Calculated properties

r2SCAN+rVV10 predicts that RaBa(O₂)₂ in C2/m has a density of 6.91 g cm⁻³, a decomposition energy (negative if stable) of 3 meV atom⁻¹ and an energy of cohesion of 4.62 eV/atom.
DFT-r2SCAN gives CuScO₃ in Pnma a density of 5.32 g cm⁻³ and an energy of cohesion of 5.46 eV/atom.